{"formula": "C7NBrF4", "sg": "Pna21, orthorhombic", "xc": "r2SCAN+rVV10", "mean Bader charge (C) [e]": 0.55, "mean Bader charge (N) [e]": -1.23, "mean Bader charge (Br) [e]": 0.10, "mean Bader charge (F) [e]": -0.67}
{"formula": "Ba2Pd3InSb4", "sg": "P-4m2, tetragonal", "xc": "r2SCAN+rVV10", "electrons per atom (filled shells, Ba 5p)": 6.0, "band centre from the Fermi level (filled shells, Ba 5p) [eV]": -13.78, "electrons per atom (filled shells, Pd 4d)": 9.4, "band centre from the Fermi level (filled shells, Pd 4d) [eV]": -3.12, "electrons per atom (filled shells, In 5s)": 1.2, "band centre from the Fermi level (filled shells, In 5s) [eV]": -6.28}